When the fourth transition state in the aqueous cleavage of the In-As bond of In(OH)2(H2O)-AsH2 (a cluster model of InAs) by HF2⁻ (3 further explicit waters, etchant at 1 mol/L, a path on which the metal first binds the new group; at this point: In-As breaks) is calculated with B3LYP-D4/C-PCM, the r(In–As_leaving) is 3.835 angstrom and the magnitude of the imaginary wavenumber is 36 cm^-1.

When gaseous CoF2 (name: cobalt difluoride) is calculated with B2GP-PLYP-D3(BJ)//ωB97X-D3(BJ) (remark: not checked against measurements), the ionisation energy (vertical) is 11.58 eV and the first adiabatic ionization energy is 11.34 eV.

We ran ωB97M-V//r²SCAN+rVV10 on an inhibitor layer of butylamine (bound by BuNH2 + OH* → C4H10N* + H2O) on amorphous HfO2 surface with an OH density of 6.7 nm⁻² (in-plane cell area 1.19 nm²) (remark: r2SCAN+rVV10 missed its lab check on layers' densities and losses; one patch of a glass that a learned potential made; the full layer is unfavourable at 200 °C and 100 Pa) and found that its saturated surface coverage, with filling stopped when sites run out or the energy gain per further molecule is more than 0.5 eV below that of the first is 4.2 molecules per nm².

We ran HSE06 on r²SCAN geometries on an O atom (bonded to 3 In and 1 Zn; 3.27 Å from the defect) at an O vacancy (charge 0; the missing O was bonded to 1 In and 3 Zn; nearest metals In at 1.5 Å, Zn at 1.7 Å, Zn at 2.4 Å, Zn at 2.4 Å and In at 3.4 Å) in amorphous In-Zn oxide (In:Zn = 1:1) (remark: such values missed their lab check; a learned potential made the glass) and found that its ¹⁷O quadrupole coupling constant (C_Q) is 2.03 MHz.

When a Ga atom (bonded to 4 O; 1.85 Å from the defect) at an O vacancy (charge +2; the missing O was bonded to 1 In and 2 Ga; nearest metals Ga at 1.8 Å, In at 2.3 Å, Ga at 2.7 Å, Ga at 2.8 Å and In at 3.2 Å) in a-In-Ga-O (cation ratio In:Ga = 1:1) is calculated with HSE06 on r²SCAN geometries (remark: such values missed their lab check; a learned potential made the glass; includes a lasting rearrangement of the glass), the ⁷¹Ga quadrupole coupling constant (C_Q) is 33.8 MHz.

We ran PBE0-D3(BJ)//ωB97X-D3(BJ) on dissociative electron ionisation of an isolated RuOBr molecule into RuO⁺, atomic bromine and 2 outgoing electrons (remark: not checked against measurements; a ground state's spin is unsure) and found that its thermodynamic threshold energy at 0 K is 11.91 eV.

When a neutral Al atom on Ga's site in GaN(0001)-(2×2)-Ga_ad, clean surface (in-plane supercell area 1.05 nm²) is calculated with r²SCAN+rVV10, the Bader charge of the Al atom (in an adatom's place) is 1.09 e, the Bader charge of the Al atom (in the top atomic layer (a site that bears an adatom)) is 2.28 e, the Bader charge of the Al atom (in the top atomic layer (a threefold site)) is 2.45 e, the Bader charge of the Al atom (in the third atomic layer) is 2.50 e and the Bader charge of the Al atom (in the fifth atomic layer) is 2.50 e.

We ran CCSD(T)//ωB97X-D3(BJ) on gaseous SiHMeCl2 (name: dichloro(methyl)silane) (remark: not checked against measurements; the ion is at best metastable) and found that its anion vertical electron detachment energy (VEDE) is 2.30 eV.

When the initial uptake of MoCl5 after the inhibitor (dimethylamino)trimethylsilane (100 Pa; a full layer wherever it stays) on bare Mo(110) versus amorphous TiO2 with 4.1 OH per nm² (precursor at 10 Pa) is calculated with transition-state theory on optB88-vdW//r²SCAN+rVV10 (no better than guessing on published processes) (remark: r2SCAN+rVV10 missed its lab check on sticking probabilities; first steps on ideal surfaces, not a film's selectivity; one patch of a glass that a learned potential made; the limits are for a further step that takes 1 s or no time; this approach missed its lab check on selectivity; uptake on Mo(110) may be too high; uptake on TiO2 may be too high), the lower bound on the uptake rate on Mo(110) relative to that on TiO2 at 250 °C, as log10 is 5.6, the lower bound on the uptake rate on Mo(110) relative to that on TiO2 at 400 °C, as log10 is 5.5, the lower bound on the uptake rate on Mo(110) relative to that on TiO2 at 550 °C, as log10 is 5.4, the upper limit of the log10 uptake-rate ratio Mo(110)/TiO2 at 250 °C is 8.7, the upper limit of the log10 uptake-rate ratio Mo(110)/TiO2 at 400 °C is 7.9 and the upper limit of the log10 uptake-rate ratio Mo(110)/TiO2 at 550 °C is 7.4.

When the Σ15 (5-12)[11-2] symmetric tilt grain boundary in bcc Nb is calculated with RPBE (remark: the same calculation in r2SCAN missed its lab check), the grain boundary formation energy is 1.192 J/m2.

When an isolated Sc⁰–Sc⁰ atom pair (pair energy minus the sum of the isolated-atom energies, lowest state found) is calculated with scalar-relativistic MP2 (remark: not checked against measurements), the interaction energy at a separation of 1.2 Å is 33.85 eV, the interaction energy at a separation of 1.3 Å is 22.00 eV, the interaction energy at a separation of 1.5 Å is 8.649 eV, the interaction energy at a separation of 1.6 Å is 5.012 eV, the interaction energy at a separation of 1.8 Å is 1.207 eV and the interaction energy at a separation of 2 Å is -0.055 eV.

We ran r²SCAN+rVV10 on RuCp2 adsorbed on bare α-quartz SiO2(0001), closed by siloxane bridges (coverage 0.70 per nm², intact) and found that its net Bader charge of the adsorbate is 0.01 e and its vacuum level shift upon adsorption is -0.03 eV.